DFT results

Formula & Symmetry & Case & Theory & Remark & Result \\
\hline
Tl2F5 & C2/c & - & r²SCAN & - & volume 14 Å³ per atom \\
Al₃NiEr₃Ge₂ & P-62m & - & r²SCAN & 4f moments left out & net moment 0.0 μB per atom \\
ZnAgLi₃(0001) slab & R3m & - & r²SCAN & - & surface energy 0.6 J/m² \\
MoTi₄C₄ & I4/m & dilute Ag solute & r²SCAN & - & heat of solution of Ag 2.63 eV; heat of solution of Ag at saturation 2.63 eV; change of volume by one atom of Ag 2.9 Å³ \\
TlMgAs(0001) slab & R-3m & - & optB86b-vdW & - & surface energy 0.2 J/m² \\
V₄Ca₃SrO₁₂ & Pm & - & r2SCAN+U & - & largest atomic moment 0.75 μB; magnetisation 0.00 T; lead of parallel spins over the best other order -35 meV per magnetic atom \\
TaIn₂₄As₇O₅₆ & C2 & - & r²SCAN & - & energy of formation -1.8 eV per atom \\
La3InTe6 & Cmc21 & (131) surface & r²SCAN & - & surface energy 0.4 J/m² \\
Mo₇Cr₈FeF₄₈ & R-3 & - & r²SCAN & - & volume 13 Å³ per atom \\
thortveitite (scandium disilicate) & C2/m & - & r2SCAN+U & - & elongation of the equilibrium shape 1.117; flatness of the equilibrium shape 1.34; share of the equilibrium shape on its main form of face 46 %; mean surface energy of the equilibrium shape 1.20 J/m²; formation energy of a 5 nm particle -3.419 eV per atom; sphericity of the equilibrium shape 0.89 \\
Mn₁₂Th₂P₇(10-10) slab & P-6 & - & r²SCAN & - & adsorption energy of whole NH3 in r2SCAN -1.01 eV \\
CrNiTe₄ & C2/m & - & r2SCAN+rVV10 & - & density 6.91 g/cm³; energy above competing phases 37 meV/atom; cohesive energy 3.36 eV/atom; states at Fermi level 0.37 per eV per atom \\